First-principles data

With MACE-MPA-0 (machine-learned potential), we obtain for hexagonal Ni3InSn2 (P6/mmm, no. 191) a G_H of 53.67 GPa, a VRH-averaged elastic modulus E of 137.1 GPa, a single-crystal elastic constant C11 of 169.1 GPa, a single-crystal elastic constant C12 of 71.98 GPa, a single-crystal elastic constant C13 of 57.37 GPa and a single-crystal elastic constant C33 of 213.5 GPa.
With SevenNet-0 (machine-learned potential), we obtain for rhombohedral BaCaSbBr (R-3m, no. 166) a G_H of 8.92 GPa, a VRH-averaged elastic modulus E of 24.32 GPa, a single-crystal elastic constant C11 of 37.78 GPa, a single-crystal elastic constant C12 of 25.45 GPa, a single-crystal elastic constant C13 of 25.47 GPa and a single-crystal elastic constant C33 of 37.43 GPa.